Simulation summary

[r2SCAN+rVV10] clean GaAs(001)-β2(2×4), reaction Ga(C2H5)3(g) → Ga(C2H5)2* + C2H5* (dissociative adsorption) at the two atoms of one dimer (bare As and bare As), the dimer is a top one, 2.55 nm² cell: length of the new Ga-As bond in the product = 2.49 Å, length of the new C-As bond in the product = 1.98 Å